According to HSE, the (11-20) surface of HfIrGe (P63mc) (10.6 Å film) (remark: doubtful: the cells may differ in a second way, such as a distortion that only some of them made, so their differences needn't come from the stated change) has a work function φ of 4.37 eV.
At the r2SCAN+D3(BJ)+SOC level, tetragonal Sc3Ir2Cu (P4/mmm) shows a density of states within about 0.2 eV of the Fermi energy of 0.390 states/eV per atom.
According to MACE-MPA-0 (machine-learned potential), Cd substituting for Ti (next to 10 Pd and 4 Ti) in Ti3Pd5 (P4/mmm) (1 in 12) has a substitution energy E_sub of 1.24 eV.
According to GGA-PBEsol, Cu substituting for Pt (site 2 of 2) in Fe4Pt3Ni (P4/mmm) (8.33% Cu) has a density of states within about 0.4 eV of the Fermi energy of 0.820 states/eV per atom, a spin polarisation of the electronic states near the Fermi level of -40.77 %, a total magnetization of the cell of 50.97 μ_B and a largest local magnetic moment (spin contribution) of 2.841 μ_B.
According to PET-OMat-S (machine-learned potential), the C54 TiGe2 (001) surface (10.9 Å slab) has a surface energy σ of 1.34 J/m^2.
At the DFT-LDA level, the (010) surface of Pb3SeTe2 (C2/c) (13.4 Å film) shows an ionization energy of 4.96 eV.
At the r2SCAN+D3(BJ)-ATM level, La-site K in cubic BaLaAl2O6 (Fm-3m) (sublattice concentration 1/4) (remark: doubtful: the average over energy may be far from the value at the Fermi level itself, and can even change the other way) shows a density of states within about 0.4 eV of the Fermi energy of 0.695 states/eV per atom.
At the HSE level, a neutral Bi-on-Te antisite in tetragonal La2BiSbTe2 (P-4m2) (periodic cell with 24 atoms) (remark: doubtful) shows a total magnetization of the cell of 0.497 μ_B and a largest local magnetic moment (spin contribution) of 0.199 μ_B.
According to HSE06+D3, trigonal AlInSi2S6 (P312) has an incompressibility of 31 GPa.
At the vdW-DF2 level, Mg substituting for Cu in Cu3SbS4 (P-43m) (1 in 12) (remark: doubtful: it includes the strain energy of another functional's geometry) shows a substitution energy E_sub of -2.62 eV.
At the BEEF-vdW level, trigonal V5W4 (P-3m1) shows a density of states within about 0.4 eV of the Fermi energy of 1.007 states/eV per atom.
According to DFT-LDA, the rhombohedral Cd2HgO3 (10-10) surface (R-3m) (4.9 Å slab) has a density of states within about 0.2 eV of the Fermi energy of 0.325 states/eV per atom.
At the HSE level, triclinic Ti2Mo8Ge3Si3 (P1) shows a density of states within about 0.4 eV of the Fermi energy of 0.426 states/eV per atom.
According to PBEsol+DMFT, BaMnP2O7 (P-1) has a long-time d-shell moment in the paramagnet (maximum over sites) of 4.869 μ_B and a maximum equal-time d-shell moment of 4.882 μ_B.
According to r²SCAN, a neutral vacant Ca site in hexagonal Ca3Mg4 (P63/m) (periodic cell with 28 atoms) has a density of states within about 0.4 eV of the Fermi energy of 0.717 states/eV per atom.
At the r²SCAN level, the (100) surface of FeRhCo2 (I-4m2) (5.4 Å film) shows a total magnetic moment per atom of 2.02 μ_B/atom.
According to r2SCAN+D4+SOC, Rb2LiAlH6 (Fm-3m) has a calculated bandgap of 2.86 eV.
At the HLE17 level, hexagonal Co6BGe2 (P-62m) shows a density of states within about 0.4 eV of the Fermi energy of 0.872 states/eV per atom, a spin polarisation of the electronic states near the Fermi level of -71.54 % and a largest local magnetic moment (spin contribution) of 1.271 μ_B.
According to r2SCAN+D4, the rutile MgF2 (110) surface (13.1 Å slab) has an E_vac − E_CBM of 2.41 eV.
According to r2SCAN+rVV10, the B8 AlP (10-10) surface (15.5 Å slab) has a density of states within about 0.2 eV of the Fermi energy of 0.175 states/eV per atom.
At the PET-OMat-S (machine-learned potential) level, Ni-site Ga (11-fold site) in hexagonal Ni2Ge (P63/mmc) (sublattice concentration 1/24) shows a substitution energy E_sub of 1.40 eV.
At the DFT-LDA level, P-site Sb (site 4 of 5) in trigonal In5GaP5As (P3m1) (sublattice concentration 1/20) (remark: doubtful: it includes the strain energy of another functional's geometry) shows a substitution energy E_sub of 0.70 eV.
According to r²SCAN, P-site As in orthorhombic TaRhP (Pnma) (sublattice concentration 1/8) has a density of states within about 0.4 eV of the Fermi energy of 0.508 states/eV per atom.
According to r2SCAN+D3(BJ), orthorhombic MoReS3Te (Pmn21) has a volume of 19.4 A^3/atom.
According to GGA-PBEsol, the MAX-phase Hf2AlC (11-20) surface (4.9 Å slab) has a calculated bandgap of 0.00 eV.
According to optB88-vdW, the tetragonal Mg7Sn (100) surface (I4/mmm) (11.2 Å slab) has a work function φ of 3.31 eV.
According to r2SCAN+SOC, trigonal Zr3PtNiAuZn3 (P3) has a density of states within about 0.4 eV of the Fermi energy of 0.553 states/eV per atom.
According to GGA-PBEsol, a neutral vacant O site (6-fold site) in orthorhombic BaMgLa2O5 (Immm) (periodic cell with 45 atoms) has a calculated widest gap in the density of states around EF of 2.237 eV and a calculated HOMO-LUMO energy gap ΔEHL of 0.000 eV.
According to r²SCAN, Ca-site Sr in tetragonal Ca2IrSn8 (P4/mmm) (sublattice concentration 1/8) has an a-axis lattice constant of 4.704 Å, a lattice constant c of 12.57 Å, an average distance from the impurity site to the 13 nearest atoms of 3.417 Å and a per-atom volume change ΔV/V0 of 0.541 %.
At the GGA-PBEsol level, the (010) surface of AgSbTe2 (C2/m) (8.6 Å film) shows an E_vac − E_CBM of 4.04 eV.
According to r²SCAN, a neutral Cu-on-Li antisite in monoclinic Li2Cu2TeO6 (C2/m) (33-atom supercell, elemental reference states) has a defect formation energy of 3.55 eV.
At the r²SCAN level, the (100) surface of stishovite (SiO2) (P42/mnm) (10.5 Å film) shows an average nearest-neighbor distance of 1.735 Å, a vertical distance between the film's topmost and bottommost nuclei of 10.15 Å and a minimum interatomic distance of 1.683 Å.